| Crystal | System | Functional | Remark | Result |
|---|---|---|---|---|
| amorphous indium gallium zinc oxide with an atomic ratio of In:Ga:Zn = 1:3:2 | O atom (of a hydroxyl; neighbours Ga at 2.01 Å (which has 5 O), Zn at 2.14 Å (4 O), In at 2.33 Å (6 O); H at 0.985 Å; 0.98 Å from the defect) at interstitial H (charge +1; as a hydroxyl; nearest metals Ga at 2.5 Å, Zn at 2.7 Å, In at 2.8 Å, Ga at 3.4 Å and Ga at 3.4 Å) | LAK ΔSCF on r²SCAN geometries | a learned potential made the glass; without the cell's charged background, about 0.2 eV higher per unit of positive charge | O 1s chemical shift in binding energy, referenced to the average of all O sites in the defect-free film 2.03 eV |
| aqueous oxidation of the Si-Si bond of SiH3-SiH3 (a cluster model of silicon) by H2O2 | 3 extra explicit H2O, [etchant] = 1 M, multistep oxidation pathway | LC-ωPBE-D3(BJ)/SMD//B3LYP-D4 | this method missed its lab check; the change with temperature is unreliable | log10(k_Eyring/s⁻¹) per bond at 80 °C with 1 mol/L etchant -11.9 |